alpha-quartz silicon(IV) oxide (space group P3_221, no. 154), Mg_{Si}-P_{Si} complex, charge 0, spin 1/2, about C1 symmetry, nucleus: O with 1 Si at 1.56 Å and 1 Mg at 1.83 Å, 3.05 Å from the atom with the most spin; PBEsol on HSE06 geometries (remark: HSE06, which gave the structure, may spread the hole too far); isotropic ¹⁷O hyperfine constant A_iso: -2.60 MHz; ¹⁷O dipolar hyperfine coupling T (A∥ = a_iso + 2T): -16.9 MHz; ¹⁷O C_Q: -1.63 MHz; integrated spin magnetization in the atom's Voronoi volume: 0.116 electrons
orthorhombic hafnium(IV) oxide (space group Pca2_1, no. 29), Al_{Hf} defect, charge 0, spin 1/2, about C1 symmetry, nucleus: O with 3 Hf at 2.02 to 2.10 Å, 2.8 Å from the atom with the most spin; DD-PBE0 on HSE06 geometries (remark: a lower, rearranged state exists; the electron may be partly the host's own); isotropic ¹⁷O hyperfine constant A_iso: -3.10 MHz; ¹⁷O dipolar hyperfine coupling T (A∥ = a_iso + 2T): -3.12 MHz; ¹⁷O C_Q: -1.05 MHz; integrated spin magnetization in the atom's Voronoi volume: 0.016 electrons